Simulation summary

| Compound | Space group | System | Functional | Remark | Solution energy of Sc under Ru-rich conditions, relative to bulk Sc [eV] | Solution energy of Sc under Al-rich conditions, relative to bulk Sc [eV] |
|---|---|---|---|---|---|---|
| cubic RuAl | Pm3̄m, no. 221 | Sc-on-Ru substitution, rich limits set by the pure elements or spontaneous vacancies, ignoring other compounds | RPBE on r2SCAN geometries | not checked against measurements | 0.33 | -0.93 |